At the WC level, Pb2GeTe2Se in C2/c (remark: doubtful: it includes the strain energy of another functional's geometry) shows an excess enthalpy over a mechanical mixture of Immm Pb2GeTe3 and Immm Pb2GeSe3 of 6.740 meV/atom.